Calculated properties

Within r2SCAN, the recoil ejection of Hf from the surface of initially bare monoclinic HfO2(-111), then modified (O replaced by 2 Cl: 3.1 per nm²) (kick along the outward normal to the Hf atom, which has 4 Hf-O and 2 Hf-Cl bonds to the surface and lies 2.33 Å below the highest atom, 1.31 nm² cell at 0 K) is found to have a mean length of its Hf–O bonds with the surface prior to the kick of 2.03 angstrom, a mean length of its Hf–Cl bonds with the surface prior to the kick of 2.63 angstrom, a pre-kick Bader charge of the kicked Hf of 2.54 e, a pre-recoil average Bader net charge of the chlorine atoms bonded to it of -0.68 e and a pre-recoil average Bader net charge of the oxygen atoms bonded to it of -1.29 e.